According to r2SCAN+rVV10, a neutral missing rubidium atom in F6KMnRb2 (space group I4/m, no. 87) (30-atom simulation cell) has a total spin moment per cell of 11 μ_B and a largest atomic spin magnetic moment of 3.433 μ_B.